Calculated properties

r2SCAN meta-GGA gives Ni5RuPt4 (P4/mmm) a Ru local moment of -0.12 μB.
r2SCAN meta-GGA gives hexagonal Ce2PdPtP2 (P-6m2) a Ce local moment of 0.97 μB, a Pd local moment of -0.03 μB and a Pt local moment of -0.03 μB.